We ran DFT (r2SCAN) on the Σ9 (221)[1-10] symmetric tilt grain boundary in CsCl-type RhAl (remark: not checked against measurements) and found that its γGB is 1.574 J/m2 and its excess volume per unit area is 0.45 angstrom.
We ran r2SCAN + a Boltzmann size-effect model on hexagonal rhodium monoboride ((0001) top surface, current along [11-20], single crystal with fully diffuse surfaces) (remark: not checked against measurements; its bulk resistivity comes from a calculation that missed its lab check) and found that its 295 K resistivity of a square nanowire, 5 nm × 5 nm cross-section is 48.8 uOhm cm, its 295 K resistivity of a square nanowire, 10 nm × 10 nm cross-section is 29.3 uOhm cm and its 295 K resistivity of a square nanowire, 20 nm × 20 nm cross-section is 19.0 uOhm cm.
We ran PBEsol ΔSCF on r2SCAN+rVV10 geometries on a C atom (bonded to H, N and C; one of 2 alike) of intact adsorbed pyridine on am-HfO2 with a surface OH concentration of 6.7 per nm² (coverage 0.84 per nm²) (remark: not checked against measurements; one small patch, and a learned potential made the glass) and found that its core-level C 1s binding-energy shift (relative to C bonded to H, N and C in gaseous pyridine) is -0.95 eV.
When Sb at the Si position (Sb_Si) in molybdenum disilicide in I4/mmm, no. 139 is calculated with PBEsol + defect scattering theory (remark: not checked against measurements; only the initial slope, as a whole at.% may add far less; may not be converged with the cell's size), the direction-averaged residual resistivity per atomic percent in the dilute limit is 13.9 μΩ cm per at.%.
We ran ωB97M-V//ωB97X-D3(BJ) on gaseous NiI (name: nickel monoiodide) and found that its I 5p AO contribution to the ionized MO (vertical ionization) is 67 %, its Ni 3d AO contribution to the ionized MO (vertical ionization) is 32 % and its rms radius of the hole orbital for vertical ionization is 1.7 angstrom.
When a surface Zn atom (bonded to 3 O and F; 2.6 Å below the surface's top heavy atom; one of 4 alike) of fluorinated wurtzite ZnO(10-10), with 11.9 F per nm² is calculated with PBEsol ΔSCF on r2SCAN+rVV10 geometries (remark: its lab check passed, but had no case like this; the surface is metastable, as it has a lower form), the EB(Zn 2p3/2) − EB(substrate Zn 2p3/2) is 0.05 eV.
When the 3C polytype of SiC (F-43m) with tellurium substituting for 3.12% of the carbon at a dopant density of 1.5×10²¹ cm⁻³ (periodic array of neutral dopants, at the undoped r2SCAN lattice, no spin-orbit coupling) is calculated with TASK on r2SCAN geometries (remark: not checked against measurements; the mass is rough, as the band is strongly mixed), the band velocity at the Fermi surface normalized to the undoped band's (corrected for the dopant array's band folding) is 1.
We ran ωB97M-V//ωB97X-D3(BJ) on gaseous BCl(OH)⁻ (in loosely held pieces, anion of: chloro(hydroxo)boron) and found that its spin multiplicity of the lowest electronic state is 1.
We ran RPBE on rescaled r2SCAN geometries on the bound N–vacancy pair, with the vacancy on the Ti site, in titanium monosilicide in Pnma, no. 62 (N next to 2 Si and 3 Ti, including the vacancy's formation, N taken from N2 gas, removed Ti referred to the pure element) (remark: not checked against measurements) and found that its energy of solution ΔE_sol (ZPE not included) is 3.42 eV and its solution energy with zero-point vibrational energy (ZPVE) evaluated at the r2SCAN level is 3.43 eV.
We ran scalar-relativistic Hartree-Fock on the isolated neutral F–La diatomic system (lowest electronic state found, classical scattering by the repulsive part of the potential, by centre-of-mass energy) (remark: not checked against measurements; the basis may hold a barely bound electron too tightly) and found that its momentum-transfer cross section at 3000 eV is 0.467 Å².
When an O atom (bonded to 3 Ga; 2.75 Å from the defect) at interstitial H (charge -1; as a hydroxyl; nearest metals Zn at 2.1 Å, Ga at 2.4 Å, In at 2.5 Å, Zn at 2.6 Å and Zn at 2.7 Å) in amorphous InGaZnO4 is calculated with LAK on r2SCAN geometries (remark: such values missed their lab check; a learned potential made the glass; metals trap two of the electrons, and in HSE06 such forms are almost never as stable as charge +1; includes a lasting rearrangement of the glass), the C_Q (e²qQ/h) of ¹⁷O is 4.16 MHz.
We ran ωB97X-D3(BJ) on the gas-phase oxidative addition CuCp + NH3 → CuH(NH2)Cp (remark: a species has a lower, rearranged form; a species is a high-lying triplet, not what would really form) and found that its N···H separation in the product after cleavage of this bond is 2.61 angstrom, its N-H Mayer BO (cleaved bond, product) is 0.00, its r_Cu–N (new bond, product geometry) is 1.85 angstrom, its Mayer bond order of the new Cu-N bond in the product is 0.83, its r_Cu–H (new bond, product geometry) is 1.57 angstrom and its Mayer bond order of the new Cu-H bond in the product is 0.83.
When an m-Hf0.5Zr0.5O2 (111) slab in vacuum (P21/c, 3 cation layers) (Hf and Zr in alternate planes, with 4 H2O taken up on each face per 49 Å² cell) is calculated with r2SCAN+rVV10 (remark: not checked against measurements; sensitive to the arrangement of H), the average cation Bader charge in cation layer 1 (counted from the surface with the higher vacuum level) is 2.67 e, the average cation Bader charge in cation layer 2 (counted from the surface with the higher vacuum level) is 2.67 e and the average cation Bader charge in cation layer 3 (counted from the surface with the higher vacuum level) is 2.67 e.
When the first activated complex in the rupture of the Si–N linkage of Si(NH2)2(OH)-NHSiH3 (cluster representing silicon nitride) by H2O with the participation of H3PO4 in the aqueous phase (3 further explicit waters, etchant at 1 mol/L, associative path; at this point: Si-O forms) is calculated with ωB97M-V/SMD//B3LYP-D4 (remark: the vibrations don't confirm a saddle), the Wiberg bond index (WBI) for the Si-N bond to the departing group is 0.81, the q_IAO(central Si) is 1.83 e, the IAO charge on the leaving N is -1.20 e and the Wiberg bond index (WBI) for the incipient Si–O bond is 0.04.
When Hf on a lattice site (Hf_C) in carbon in Fd-3m, no. 227 (neutral, 1e20 defects/cm³, 300 K, relaxation-time approximation) is calculated with r2SCAN + T-matrix and Boltzmann transport (remark: this method missed its lab check), the frequency at which the cumulative κL reaches 50% of its total is 14 THz and the phonon mean free path (MFP) at which cumulative κ reaches 50% of the total is 98 nm.
We ran ωB97X-V on the product complex for the gas-phase ligand-exchange reaction WCl5 + AlH3 → WHCl4 + AlH2Cl (doublet) and found that its length of the additional W-Al bond between the two reactants is 2.99 angstrom, its MBO(W–Al) for the additional bond between reactants 1 and 2 is 0.25, its length of the additional W-H bond between the two reactants is 1.77 angstrom, its MBO(W–H) for the additional bond between reactants 1 and 2 is 0.60, its length of the additional Cl-Al bond between the two reactants is 2.22 angstrom and its MBO(Cl–Al) for the additional bond between reactants 1 and 2 is 0.80.